formula & symmetry & method & E$_{form}$ [eV/atom] & experiment \\
\hline
Pd$_8$Ba$_3$ & No. 160 & BEEF-vdW & -0.5 & - \\
beryllium silicon nitride & No. 92 & r²SCAN & -1.4 & - \\
SnCuZr & No. 62 & r²SCAN & -0.4 & - \\
CrB-type PtNd & - & r²SCAN & -1.3 & PtNd (phase not stated): formation enthalpy -208.8 kJ/mol (298 K, high temperature calorimetry) \\
Ge$_9$As & No. 160 & r2SCAN+rVV10 & 0.1 & - \\
ScErOS$_2$ & No. 129 & r²SCAN & -2.8 & - \\
ReLiO$_2$F$_4$ & No. 113 & r2SCAN+rVV10 & -2.5 & - \\
MgLiCl$_3$ & No. 148 & r2SCAN+rVV10 & -2.2 & - \\
Cs3Cu8Se6 & C2/m & r²SCAN & -0.6 & - \\
Pt$_3$P$_2$ & No. 56 & r²SCAN & -0.5 & - \\
K$_3$BP$_2$ & No. 71 & r2SCAN+rVV10 & -0.5 & - \\
ZnBe$_3$Po$_2$Te$_2$ & No. 5 & r2SCAN+rVV10 & -0.3 & - \\
BiPdSrBa & No. 216 & r2SCAN+rVV10 & -0.7 & - \\
pyrochlore Y2Ge2O7 & Fd-3m & r²SCAN & -2.9 & - \\
BeNiThC & No. 129 & r²SCAN & -0.4 & - \\
Si$_{11}$N$_{12}$ & No. 217 & r²SCAN & -1.1 & - \\
TaOCl2 & C2/m & r2SCAN+rVV10 & -2.2 & TaOCl2 (phase not stated): formation enthalpy -188 kcal/mol \\
Er$_8$Li$_2$H$_8$S$_9$ & No. 194 & r²SCAN & -1.7 & - \\
LaScSi & P4/nmm & r²SCAN & -0.7 & - \\
NbZrC$_2$ & No. 166 & r²SCAN & -0.8 & - \\
magnesium indium selenide & No. 82 & r2SCAN+rVV10 & -0.9 & - \\
TaAg$_2$LiS$_4$ & No. 121 & r2SCAN+rVV10 & -0.8 & - \\
HgGa2S4 & I-42m & HSE06+D3 & -0.7 & - \\
L21 InPd$_2$Y & - & r²SCAN & -0.9 & - \\